DFT results

We ran PET-OMat-S (machine-learned potential) on a two-dimensional structure of ordered W₀.₅Mo₀.₅S₂ (uniaxial ΔL/L0 = +3% along the in-plane direction orthogonal to a shortest lattice vector) and found that its strain energy Es is 9.511 meV atom⁻¹ and its uniaxial stress (tension positive) is 3.416 N/m.